Formula  Space group  System  Theory  Remark  Result
an As vacancy near the interface of pseudomorphic In0.5Al0.5As on In0.5Ga0.5As(001)  -  3.7 Å into the In0.5Ga0.5As from interface 1, at a site bonded to 2 Ga + 2 In  hybrid DFT (HSE06)  one site in one model; one charge is only metastable; this method missed its lab check  +3/+1 trap level above the In₀.₅Ga₀.₅As valence band edge -0.29 eV; depth of the (+3/+1) level below the In₀.₅Ga₀.₅As conduction band minimum 0.81 eV; +3/+1 trap level above the In₀.₅Al₀.₅As valence band edge -0.07 eV; depth of the (+3/+1) level below the In₀.₅Al₀.₅As conduction band minimum 1.40 eV; +2/+1 trap level above the In₀.₅Ga₀.₅As valence band edge -0.58 eV; depth of the (+2/+1) level below the In₀.₅Ga₀.₅As conduction band minimum 1.10 eV
gas-phase dissociative ionization e⁻ + CoFCl(tmeda) → CoFCl + tmeda⁺ + 2 e⁻  -  tmeda: tetramethylethylenediamine  ωB97M-V//ωB97X-D3(BJ)  not checked against measurements  thermochemical threshold at 0 K 9.51 eV
dissociation of adsorbed N₂H₄ into 2 adsorbed NH₂ on Mo(110) with 4.5 preadsorbed N(CH₃)₂ per nm²  -  1.12 nm² cell  RPBE//rev-vdW-DF2  the barrier may be too high, as the path starts above the reactants' lowest state; the layer rearranges into a higher form than its reference, and a lower one may exist; any barrier to entering the layer is left out  TS energy vs. gas-phase reactant 1.40 eV
indium phosphide  -  interstitial chlorine diffusion, path: the lowest for long-range travel, charge -1  hybrid DFT (HSE06)  -  migration barrier 0.90 eV
pristine GaAs (110) facet  -  Cl atom (bonded to As of the surface) of reacted ClF3 (split into Cl (on As), F (on As) and 2 × F (on Ga)), coverage 0.74 per nm²  r2SCAN+rVV10  other products may be lower  distance from adsorbate Cl to the bonded surface As atom 2.22 Å; Δz above the uppermost heavy atom of the adsorbate-free surface 2.0 Å
the reaction Ru(C6H6)(chd)* + O* → Ru(C6H6)* + cyclo[CH(O)CH2CH2CHCHCH]* on Ru(10-15)  -  chd: 1,3-cyclohexadiene  harmonic transition-state theory on rev-vdW-DF2  this method missed its lab check on barriers; an adsorbate's ring lies on the surface, and has nearly left its metal; only an estimate, as no saddle converged  base-10 logarithm of the per-site forward rate constant in s⁻¹ at 200 °C and unit coverages -7.9; base-10 logarithm of the per-site forward rate constant in s⁻¹ at 300 °C and unit coverages -4.1; base-10 logarithm of the per-site forward rate constant in s⁻¹ at 400 °C and unit coverages -1.4
wurtzite AlN  P63mc  Li on Al's site next to Y on Al's site, charge -1, spin 1/2, about Cs symmetry, nucleus: Li with 4 N at 1.95 to 2.18 Å, part of the defect, 2.18 Å from the atom with the most spin  hybrid DFT (HSE06)  -  isotropic hyperfine constant a(⁷Li) -6.77 MHz; lithium-7 axial hyperfine parameter (A∥ − a_iso)/2 2.55 MHz; quadrupole coupling constant χ(⁷Li) -0.33 MHz; η_EFG 0.26; Voronoi atomic spin population ρ 0.012 electrons; l = 0 projected spin population in the atom's PAW sphere -0.001 electrons
Si-O scission by HF with H₃PO₄ (aqueous, SiO₂ modeled as the cluster Si(OH)₂F-OSi(OH)₃)  -  3 further explicit waters, etchant at 1 mol/L, its parts already together, associative path  ωB97M-V/SMD//B3LYP-D4  this method missed its lab check  free energy of intermediate 2 (an adduct) with respect to the isolated reactants at 25 °C 38.7 kJ mol⁻¹
alpha-alumina  -  substitutional carbon impurity at the aluminum site neighboring a substitutional chlorine impurity at the oxygen site, charge +1, spin 1/2, about C1 symmetry, nucleus: Al with 6 O at 1.81 to 2.04 Å, 3.03 Å from the atom with the most spin  DD-PBE0 on HSE06 geometries  the isotropic part lacks core polarization  ²⁷Al Fermi contact coupling A_iso 17.6 MHz; ²⁷Al anisotropic hyperfine constant b (A∥ = a + 2b) 1.72 MHz
bixbyite indium oxide  Ia3̄  substitutional osmium impurity at the indium site, charge +2, spin 3/2, on the In site with 6 O at a mean 2.18 Å, about S6 symmetry, nucleus: O with 1 Os at 1.97 Å and 3 In at 2.24 to 2.33 Å, 1.97 Å from the atom with the most spin, mean of 6 alike  hybrid DFT (HSE06)  -  oxygen-17 hyperfine interaction tensor eigenvalue closest to zero 3.96 MHz; ¹⁷O principal hyperfine coupling constant (middle by magnitude) -4.42 MHz; ¹⁷O principal hyperfine coupling constant (largest in magnitude) -6.59 MHz; core correction A1c to the ¹⁷O Fermi-contact hyperfine coupling 3.50 MHz
gas-phase formation of NbHI₄ and SiHCl₂I from NbI₅ and SiH₂Cl₂ via ligand exchange  -  -  transition-state theory with Eckart tunneling on ωB97M-V//ωB97X-D3(BJ)  not checked against measurements  log₁₀ reaction probability per collision (100 °C, high-pressure limit) -15.1; log₁₀ reaction probability per collision (200 °C, high-pressure limit) -13.3; log₁₀ reaction probability per collision (300 °C, high-pressure limit) -12.0; log₁₀ reaction probability per collision (400 °C, high-pressure limit) -11.2
antipolar orthorhombic HfO₂ (space group Pbca) in which yttrium substitutes for 3.12% of the cations and hydrogen for 1.56% of the anions  -  stress-free, one quasi-random Hf31YO63H cell  r2SCAN+rVV10  -  effective coordination number around Y 6.9; mean bond distance of Y to its bonded neighbours 2.247 Å; effective coordination number around Hf 6.9; mean bond distance of Hf to its bonded neighbours 2.133 Å; effective coordination number around O 3.5; mean bond distance of O to its bonded neighbours 2.133 Å